compound & system & functional & remark & result \\
\hline
W_Ga with added H near the a-Al2O3/a-InGaZnO4 interface & 0.5 Å into the amorphous InGaZnO4 from interface 1 & r2SCAN meta-GGA & one site in one model; one charge is only metastable; the glass itself may hold the carrier; the passivant doesn't stay bonded at the defect; includes a wider rearrangement of the stack; the same calculation in HSE06 missed its lab check & transition level above valence band of amorphous InGaZnO4 (+4/+2) 2.11 eV \\
oxygen vacancy with incorporated hydrogen near the interface of amorphous SiO2 on amorphous InGaZnO4, model 2 & 6.6 Å into the amorphous InGaZnO4 from interface 1 & HISS & one site in one model; one charge is only metastable; the glass itself may hold the carrier; the passivant doesn't stay bonded at the defect; includes a wider rearrangement of the stack; its depth differs with its charge; the same calculation in HSE06 missed its lab check & transition level above valence band of amorphous InGaZnO4 (+3/+1) 3.58 eV \\